At the DFT (PBEsol) level, Y₅InN₆ in No. 10 shows a conduction-band effective mass of 0.22 m_e. At the DFT (PBEsol) level, GeSb₂Se₂Te₂ in No. 166 shows a c33 of 85.44 GPa, a c44 of 55.36 GPa, an isotropic Poisson ratio (VRH) of 0.251, a speed of sound (longitudinal, polycrystalline) of 3.931 km s⁻¹, a transverse wave speed cT in a polycrystalline solid of 2.267 km s⁻¹ and a Debye temperature ΘD from the average sound velocity of 251.9 K. At the r2SCAN meta-GGA level, SrCaGe₂Se₄ in No. 10 (-1.2% biaxial strain in the (001) plane) shows a strain energy of 2.041 meV per atom and an avg. in-plane stress (+ = tension) of -1.079 GPa. According to GW (G0W0 from HSE06), ordered Zn₀.₇₅Hg₀.₂₅Se in No. 38 has a calculated VBM–CBM gap of 1.89 eV. According to B1WC, wurtz-stannite Ag₂ZnSiS₄ (-1% biaxial strain in the (001) plane) has a calculated lowest direct bandgap of 2.475 eV. When unstrained Ag2ZnSiS4 (monoclinic, Pc) is measured, the band gap is 3.28 eV (direct). At the HSE06 hybrid DFT level, TiPt₂ in No. 139 shows a calculated VBM–CBM gap of 0.00 eV. According to HSE06 hybrid DFT, GaAl₂As₃ in No. 36 (on the lattice of GaAl2P3) has a calculated lowest direct bandgap of 2.305 eV. At the r²SCAN+rVV10 level, RbIrSe2 in R-3m shows a volume of 23.8 Å³ per atom.